Calculated properties

At the PBEsol ΔSCF on HSE06 geometries level, a Si atom (bonded to 3 Si at 2.34 to 2.37 Å; 0.0 Å from the defect's centre; 0.4 Å into the Si from the interface) at a Si dangling bond (backed by three Si, a centre of the Pb family) (charge -1; 0.4 Å into the Si from the interface) in a stack of nitrided SiO₂ layer on (110)-oriented Si (remark: atoms' shifts narrowly missed their lab check; one small model of the interface; the frozen core made Si's shifts 12% too large in test molecules) shows a Si 2p core-level shift relative to the mean binding energy inside defect-free Si of -1.38 eV, a Si 2p ΔBE (initial-state part, ref. mean BE inside the Si without the defect) of -1.42 eV and a Si 2p XPS shift, screening part (ref. average peak position inside defect-free silicon) of 0.04 eV.
According to PBEsol ΔSCF on HSE06 geometries, a Si atom (bonded to 3 O at 1.63 to 1.64 Å and 1 Si at 2.46 Å; 1.4 Å from the defect's centre; 3.8 Å into the amorphous SiO2 from the interface) at an O vacancy (charge 0; 4.0 Å into the amorphous SiO2 from the interface) in a stack of heterostructure of SiO₂ on 4H-SiC with (112̄0) substrate orientation (remark: atoms' shifts narrowly missed their lab check; one small model of the interface; the frozen core made Si's shifts 12% too large in test molecules; includes this model's interface dipole) has a ΔEB(Si 2p) relative to the mean EB inside the 4H-SiC without the defect of 1.86 eV, an initial-state term of the Si 2p XPS chemical shift, measured from the mean peak position within the 4H-SiC of the defect-free model of 0.83 eV and a core-hole relaxation contribution to the Si 2p chemical shift vs. the defect-free 4H-SiC interior average of 1.03 eV.
According to r2SCAN ΔSCF, the point defect Reᵢ in Si (silicon) (charge +1, atom: Si with 4 Si at 2.34 to 2.40 Å and 1 Re at 2.43 Å, 2.4 Å from the defect) (remark: such values missed their lab check; one k-point can split like atoms by about 0.3 eV; the frozen core may make Si's shifts 10 to 20% too large) has a Si 2p core-electron binding energy shift (ΔCEBE) relative to the pristine lattice of 0.70 eV, an initial-state contribution to the Si 2p core-level shift relative to the perfect crystal of 0.86 eV and a screening contribution to the Si 2p binding-energy shift with respect to the pristine crystal of -0.16 eV.